Relaxed structures from a DFT study of the In vacancy at the P core of the 30° Shockley partial in InP (F-43m)

They can include metastable forms and reference structures, such as a clean host or a free molecule. Learned potentials proposed many of the starting structures, and made any amorphous part.

The defect in the dipole's cell (In287P288, charge -1), relaxed in r2SCAN:
575
Lattice="22.3452 -20.4671 0.9988 21.172 20.4671 -0.9253 0 0 16.707" pbc="T T T"
P 13.009 9.8 -0.411
In 27.535 7.222 -0.254
P 27.509 9.774 -0.255
In 15.436 10.627 -0.277
In 29.903 10.645 -0.339
P 15.475 13.194 -0.254
P 17.877 6.373 -0.227
P 25.132 6.372 -0.192
In 20.291 7.215 -0.191
P 20.282 9.776 -0.208
In 22.694 10.627 -0.202
P 22.711 13.185 -0.164
In 17.9 14.039 -0.174
In 25.12 14.043 -0.196
In 17.909 3.81 -0.147
In 25.194 3.817 -0.131
P 17.98 16.601 -0.083
P 25.163 16.597 -0.116
In 20.409 17.469 -0.059
In 22.908 0.411 0.036
P 20.506 -0.432 0.062
In 15.659 0.411 0.127
P 18.276 -3.826 0.228
In 20.678 -2.982 0.186
In 27.992 -2.985 0.242
P 13.274 -0.431 0.32
P 30.528 -7.225 0.393
P 32.971 -3.74 0.374
In 13.507 -2.966 0.351
In 11.173 -6.563 0.491
In 32.949 -6.33 0.485
P 11.22 -4.067 0.501
P 8.735 -7.288 0.621
In 6.393 -2.998 0.741
In 35.418 -2.963 0.836
P 6.48 -0.442 0.895
In 4.14 0.463 1.012
P 42.979 -0.439 1.098
In 40.589 0.428 1.16
P 4.432 3.005 1.239
P 35.659 -0.415 1.263
In 6.902 3.807 1.298
P 6.939 6.378 1.417
P 10.349 -0.506 1.543
In 35.963 3.911 1.507
P 11.839 2.678 1.615
P 35.976 6.451 1.554
In 9.382 7.201 1.615
P 33.546 3.153 1.718
In 31.137 7.293 1.703
P 31.129 9.831 1.732
In 11.798 10.666 1.662
In 14.125 3.762 1.821
P 14.227 6.355 1.753
P 28.754 6.392 1.831
In 16.637 7.205 1.849
P 16.651 9.775 1.82
In 26.314 10.643 1.84
In 28.799 3.838 1.887
P 21.513 6.373 1.904
In 23.921 7.226 1.895
P 23.907 9.783 1.883
In 19.068 10.624 1.879
P 19.1 13.187 1.916
P 26.33 13.199 1.875
In 21.517 14.043 1.934
P 19.155 2.97 1.956
P 26.411 2.969 1.962
In 21.561 3.815 1.972
P 21.588 16.602 2.024
In 24.007 17.469 1.998
P 24.161 -0.442 2.119
P 31.304 -0.448 2.053
In 19.276 0.419 2.147
In 26.555 0.417 2.081
In 21.958 -16.618 2.245
P 16.881 -0.423 2.225
In 33.547 0.675 2.155
P 19.544 -17.48 2.291
P 22.014 -14.059 2.334
In 24.436 -13.212 2.339
In 21.988 -6.389 2.347
P 21.918 -3.835 2.276
In 17.054 -2.97 2.316
In 24.328 -2.994 2.279
In 17.212 -13.181 2.394
P 24.449 -10.65 2.374
P 17.203 -10.632 2.428
In 19.611 -9.784 2.379
In 26.874 -9.81 2.419
P 19.577 -7.232 2.368
P 26.858 -7.246 2.391
P 29.236 -3.832 2.366
In 31.663 -2.977 2.416
In 14.74 -6.374 2.46
In 29.281 -6.398 2.464
P 14.673 -3.837 2.453
In 10.041 -2.935 2.456
P 31.728 -10.68 2.561
In 12.373 -9.811 2.568
P 12.354 -7.273 2.614
P 34.166 -7.218 2.6
In 7.563 -6.392 2.717
In 8.076 0.401 2.746
In 36.604 -6.412 2.823
P 7.636 -3.844 2.77
P 36.667 -3.844 2.91
In 39.119 -3.015 3.01
P 3.003 -0.439 3.099
P 39.377 -0.46 3.23
In 0.618 0.436 3.157
In 37.009 0.41 3.321
P 8.179 2.919 3.361
P 37.12 2.977 3.562
In 10.686 3.656 3.614
P 10.596 6.278 3.709
In 34.776 7.277 3.662
In 32.339 4.003 3.808
P 32.343 6.52 3.796
In 12.995 7.201 3.815
P 13.007 9.785 3.768
In 29.922 10.667 3.83
P 15.469 2.943 3.932
P 17.871 6.358 3.946
In 27.541 7.244 3.92
P 27.521 9.795 3.919
In 15.43 10.629 3.897
P 15.462 13.199 3.924
P 30.008 2.985 3.973
In 17.879 3.787 4.019
In 25.192 3.824 4.042
P 25.141 6.38 3.98
In 20.283 7.21 3.985
P 20.285 9.774 3.967
In 22.697 10.633 3.974
P 22.728 13.194 4.01
In 17.889 14.037 4.005
In 25.14 14.061 3.974
In 30.087 0.422 4.135
P 22.796 2.968 4.066
P 17.957 16.598 4.105
P 25.226 16.621 4.055
In 20.384 17.462 4.119
P 27.72 -0.453 4.208
P 13.052 -0.449 4.207
P 20.553 -0.436 4.213
In 15.461 0.375 4.245
In 22.942 0.416 4.195
P 23.148 -17.472 4.332
In 25.579 -16.618 4.335
In 18.35 -16.616 4.39
P 25.639 -14.058 4.431
In 20.809 -13.202 4.428
P 23.204 -7.24 4.443
P 18.298 -3.835 4.393
P 25.559 -3.845 4.387
In 20.694 -2.986 4.356
In 27.976 -3 4.429
P 18.396 -14.057 4.471
In 28.073 -13.223 4.494
P 28.094 -10.653 4.518
P 20.814 -10.644 4.465
In 16 -9.789 4.528
In 23.23 -9.798 4.459
P 15.967 -7.247 4.526
In 18.365 -6.383 4.459
In 25.624 -6.403 4.468
P 13.601 -10.656 4.622
In 30.523 -9.805 4.63
P 30.529 -7.225 4.573
P 32.986 -3.749 4.559
In 13.484 -2.892 4.551
In 11.113 -6.326 4.666
In 32.953 -6.341 4.665
P 11.067 -3.759 4.676
P 8.738 -7.255 4.796
In 6.48 -2.971 4.887
P 6.811 -0.418 4.943
In 35.448 -2.997 5.002
In 4.361 0.425 5.117
P 42.895 -0.443 5.281
In 33.547 0.668 5.31
P 35.791 -0.462 5.41
In 40.511 0.432 5.362
P 4.473 2.981 5.403
In 6.93 3.794 5.44
P 6.947 6.366 5.576
In 35.971 3.907 5.666
P 35.977 6.447 5.737
In 9.386 7.181 5.76
In 11.797 10.661 5.836
P 11.842 2.847 5.891
P 33.561 3.13 5.852
P 14.224 6.35 5.934
In 31.13 7.305 5.905
P 31.126 9.841 5.911
In 14.249 3.77 6.005
In 28.784 3.846 6.048
P 28.747 6.399 6.005
In 16.643 7.204 6.019
P 16.649 9.774 5.993
In 26.307 10.626 6.017
P 19.163 2.972 6.118
P 26.399 2.971 6.136
In 21.57 3.815 6.144
P 21.515 6.372 6.078
In 23.923 7.22 6.069
P 23.901 9.776 6.059
In 19.069 10.621 6.052
P 19.102 13.185 6.087
P 26.305 13.178 6.058
In 21.519 14.044 6.102
In 24.01 17.482 6.146
P 31.423 -0.406 6.198
P 21.592 16.604 6.186
P 16.926 -0.43 6.27
P 24.131 -0.445 6.309
In 19.314 0.419 6.273
In 26.516 0.418 6.284
In 21.943 -16.614 6.425
P 19.526 -17.478 6.472
P 22.006 -14.056 6.511
In 24.426 -13.202 6.515
In 21.984 -6.39 6.528
P 21.913 -3.836 6.459
P 29.25 -3.818 6.542
In 17.084 -2.971 6.474
In 24.322 -2.996 6.46
In 12.202 0.322 6.473
In 17.213 -13.182 6.574
P 17.201 -10.633 6.614
P 24.446 -10.642 6.55
In 19.61 -9.786 6.56
In 26.872 -9.803 6.596
P 19.574 -7.234 6.551
P 26.862 -7.238 6.567
In 14.756 -6.412 6.621
In 29.286 -6.387 6.642
P 14.713 -3.876 6.57
In 31.677 -2.945 6.589
P 31.732 -10.697 6.73
In 12.372 -9.814 6.701
P 12.355 -7.275 6.692
P 34.164 -7.224 6.781
In 7.535 -6.437 6.901
In 9.949 -3.086 6.899
In 36.597 -6.404 7.008
P 7.542 -3.897 6.991
P 36.648 -3.836 7.114
In 39.095 -2.998 7.195
P 3.033 -0.422 7.169
In 7.725 0.422 7.207
In 0.636 0.435 7.266
P 39.286 -0.438 7.433
In 36.897 0.464 7.575
P 8.105 2.951 7.573
P 9.98 -0.622 7.74
P 37.097 3.012 7.753
In 34.761 7.287 7.841
In 10.588 3.714 7.9
P 10.579 6.308 7.892
P 13.006 9.785 7.945
In 32.345 3.907 7.972
P 32.352 6.454 7.96
In 12.996 7.202 7.998
In 29.907 10.649 8.013
P 15.543 2.968 8.133
P 29.984 3.002 8.136
P 17.887 6.384 8.123
In 27.537 7.225 8.105
P 20.283 9.78 8.145
P 27.512 9.777 8.099
In 15.432 10.626 8.071
P 15.469 13.195 8.097
P 22.794 2.966 8.246
In 17.947 3.826 8.195
In 25.195 3.819 8.226
P 25.134 6.373 8.161
In 20.301 7.222 8.162
In 22.695 10.628 8.151
P 22.705 13.185 8.189
In 17.896 14.041 8.175
In 25.112 14.039 8.153
P 25.142 16.593 8.235
In 30.147 0.459 8.251
P 17.973 16.602 8.266
In 20.402 17.47 8.287
P 20.516 -0.43 8.401
P 27.763 -0.437 8.357
In 15.854 0.429 8.4
In 22.916 0.412 8.387
P 23.154 -17.476 8.495
In 25.585 -16.62 8.487
In 20.689 -2.981 8.538
P 13.521 -0.481 8.527
In 18.338 -16.613 8.575
P 25.64 -14.06 8.594
In 20.805 -13.202 8.608
P 20.816 -10.644 8.644
In 23.231 -9.797 8.638
P 23.208 -7.239 8.62
In 18.356 -6.382 8.639
In 25.626 -6.397 8.643
P 18.288 -3.83 8.576
P 25.565 -3.838 8.562
In 27.981 -2.983 8.601
P 18.394 -14.056 8.652
In 28.076 -13.233 8.655
P 28.094 -10.662 8.689
In 15.986 -9.792 8.713
P 15.954 -7.243 8.717
P 30.527 -7.232 8.747
P 32.977 -3.747 8.735
In 13.56 -3.027 8.672
P 13.574 -10.631 8.797
In 30.522 -9.813 8.797
In 11.183 -6.559 8.835
In 32.948 -6.335 8.841
P 11.233 -4.051 8.843
P 8.741 -7.282 8.972
In 6.364 -3.003 9.083
In 35.421 -2.934 9.198
P 6.413 -0.442 9.209
In 4.082 0.465 9.337
P 42.96 -0.435 9.436
In 40.562 0.425 9.501
P 35.615 -0.395 9.614
P 4.419 3.002 9.592
In 6.88 3.824 9.646
P 6.926 6.386 9.767
In 35.927 3.894 9.869
P 35.971 6.439 9.91
P 9.988 -0.643 9.985
P 33.523 3.122 10.047
In 9.369 7.196 9.952
In 11.796 10.664 10.015
P 11.886 2.924 10.066
P 14.239 6.379 10.113
In 31.141 7.286 10.06
P 31.131 9.828 10.083
In 14.296 3.814 10.19
P 28.757 6.385 10.185
In 16.659 7.222 10.201
P 16.652 9.786 10.172
P 23.903 9.778 10.237
In 19.071 10.63 10.231
In 26.31 10.629 10.195
P 26.31 13.183 10.229
P 19.172 2.975 10.31
P 26.414 2.968 10.318
In 21.579 3.818 10.328
In 28.809 3.828 10.256
P 21.518 6.375 10.259
In 23.926 7.222 10.251
P 19.095 13.192 10.268
In 21.511 14.045 10.285
In 23.991 17.471 10.348
P 31.264 -0.455 10.352
In 26.551 0.414 10.444
P 21.575 16.604 10.375
P 24.152 -0.441 10.481
In 12.249 0.417 10.517
In 19.336 0.424 10.506
P 19.533 -17.483 10.642
In 21.947 -16.62 10.594
P 21.917 -3.833 10.633
In 24.327 -2.993 10.636
P 16.942 -0.424 10.566
P 22.009 -14.062 10.685
In 24.429 -13.213 10.688
P 24.444 -10.652 10.725
In 19.609 -9.787 10.736
P 19.576 -7.233 10.726
P 26.852 -7.249 10.742
In 21.987 -6.388 10.703
P 29.226 -3.839 10.717
In 17.095 -2.974 10.672
In 33.51 0.657 10.682
In 17.205 -13.187 10.754
P 17.201 -10.636 10.79
In 26.867 -9.812 10.767
In 14.752 -6.395 10.817
In 29.273 -6.399 10.813
P 14.706 -3.845 10.795
In 9.975 -3.104 10.825
In 31.645 -2.959 10.756
P 31.728 -10.687 10.908
In 12.376 -9.817 10.919
P 12.359 -7.275 10.96
P 34.166 -7.221 10.955
In 7.54 -6.433 11.07
P 7.567 -3.885 11.126
In 7.843 0.426 11.147
In 36.601 -6.405 11.176
P 36.666 -3.84 11.265
In 39.117 -3.01 11.364
P 2.982 -0.436 11.445
In 0.594 0.434 11.502
P 39.378 -0.459 11.582
In 36.99 0.378 11.684
P 8.139 2.93 11.724
P 37.103 2.96 11.916
In 34.775 7.274 12.016
In 10.602 3.725 12.103
P 10.58 6.317 12.067
P 13.006 9.787 12.123
In 32.374 3.987 12.165
P 32.346 6.511 12.151
In 12.999 7.205 12.187
In 29.926 10.655 12.187
P 15.513 2.971 12.325
P 30.032 2.967 12.326
P 17.879 6.373 12.304
P 25.145 6.375 12.337
In 20.294 7.218 12.341
In 27.548 7.236 12.277
P 20.284 9.78 12.321
P 27.523 9.789 12.274
In 15.431 10.631 12.253
In 22.697 10.633 12.328
P 15.461 13.2 12.277
In 25.131 14.055 12.331
P 22.802 2.968 12.427
In 17.933 3.811 12.383
In 25.202 3.819 12.402
P 22.719 13.194 12.363
In 17.888 14.039 12.361
P 25.201 16.616 12.409
In 30.114 0.39 12.48
P 17.956 16.6 12.46
In 20.383 17.464 12.477
P 27.727 -0.453 12.565
P 20.551 -0.432 12.602
In 15.644 0.425 12.618
In 22.949 0.416 12.57
P 23.136 -17.474 12.681
In 18.327 -16.626 12.742
In 25.564 -16.615 12.686
P 25.556 -3.847 12.742
In 20.704 -2.983 12.719
P 18.394 -14.065 12.826
P 25.632 -14.056 12.782
In 20.805 -13.207 12.782
In 28.061 -13.214 12.847
P 20.813 -10.648 12.82
In 23.229 -9.801 12.813
P 23.204 -7.243 12.797
In 18.369 -6.383 12.819
In 25.623 -6.405 12.821
P 18.305 -3.831 12.761
In 27.973 -2.998 12.781
P 13.21 -0.416 12.759
P 28.091 -10.646 12.867
In 16 -9.785 12.889
P 15.967 -7.237 12.896
P 30.531 -7.216 12.918
P 32.991 -3.728 12.9
In 13.474 -2.964 12.861
P 13.603 -10.656 12.976
In 30.519 -9.793 12.972
In 11.122 -6.361 13.023
In 32.953 -6.317 13.012
P 11.065 -3.782 13.033
P 8.737 -7.264 13.148
In 6.451 -2.993 13.258
P 6.749 -0.434 13.345
In 35.461 -2.976 13.364
In 4.311 0.428 13.484
In 33.593 0.65 13.491
P 42.904 -0.442 13.645
In 40.516 0.428 13.715
P 35.841 -0.47 13.817
P 4.454 2.985 13.756
In 6.904 3.812 13.821
P 6.935 6.382 13.928
In 35.959 3.902 14.019
P 35.982 6.446 14.091
In 9.364 7.224 14.12
P 33.572 3.099 14.219
In 11.796 10.674 14.19
P 11.809 2.914 14.283
P 14.221 6.354 14.298
In 31.138 7.295 14.259
P 16.649 9.775 14.348
P 31.129 9.834 14.27
In 14.246 3.775 14.394
In 28.807 3.832 14.393
P 21.514 6.37 14.434
P 28.755 6.388 14.361
In 16.642 7.206 14.381
In 23.922 7.217 14.423
P 23.898 9.773 14.412
In 19.069 10.622 14.408
In 26.305 10.621 14.37
P 19.103 13.185 14.442
P 26.301 13.172 14.41
P 19.163 2.972 14.491
P 26.415 2.968 14.496
In 21.572 3.812 14.504
In 21.519 14.045 14.459
P 21.593 16.605 14.544
In 24.011 17.482 14.513
P 31.476 -0.381 14.556
In 26.541 0.415 14.647
P 16.881 -0.424 14.716
P 24.149 -0.444 14.678
In 19.289 0.42 14.663
P 19.522 -17.48 14.82
In 21.937 -16.616 14.777
P 21.917 -3.836 14.82
In 17.074 -2.972 14.835
In 24.327 -2.996 14.818
P 22.007 -14.058 14.865
In 17.214 -13.182 14.926
In 24.427 -13.203 14.872
P 24.449 -10.643 14.904
In 19.613 -9.786 14.915
P 19.577 -7.233 14.909
P 26.865 -7.238 14.92
In 21.988 -6.39 14.884
P 14.684 -3.828 14.938
P 29.256 -3.816 14.889
In 31.676 -2.913 14.924
P 17.204 -10.632 14.97
In 26.874 -9.803 14.951
In 14.745 -6.381 14.983
In 29.289 -6.383 14.991
In 12.052 0.428 14.951
P 31.725 -10.665 15.077
In 12.376 -9.818 15.056
P 12.357 -7.279 15.056
P 34.164 -7.212 15.129
In 7.532 -6.451 15.257
P 7.54 -3.912 15.342
In 9.948 -3.115 15.265
In 36.601 -6.409 15.365
P 36.658 -3.845 15.468
In 39.101 -2.997 15.554
P 3.047 -0.424 15.558
In 0.648 0.434 15.635
In 7.715 0.465 15.577
P 39.326 -0.442 15.807
In 36.944 0.464 15.92
P 8.132 2.984 15.915
P 9.934 -0.658 16.059
P 37.11 3.013 16.103
P 10.566 6.371 16.228
In 34.765 7.291 16.187
In 32.365 3.903 16.305
P 32.359 6.452 16.323
In 10.626 3.793 16.378
In 12.992 7.219 16.367
P 15.505 2.961 16.512
P 30.003 3.003 16.499
In 30.195 0.46 16.595
P 22.793 2.964 16.604
P 27.805 -0.435 16.726
P 23.152 -17.475 16.849
In 25.582 -16.621 16.849
In 18.348 -16.613 16.928
P 25.574 -3.837 16.917
P 18.4 -14.055 17.004
P 25.643 -14.06 16.951
In 20.811 -13.201 16.962
In 28.079 -13.232 17.024
P 28.095 -10.659 17.045
P 20.821 -10.644 16.997
In 23.236 -9.796 16.992
P 23.214 -7.239 16.974
In 18.352 -6.378 16.993
In 25.633 -6.397 16.997
In 15.983 -9.781 17.061
P 15.947 -7.231 17.068
P 13.574 -10.627 17.154
In 30.522 -9.805 17.158
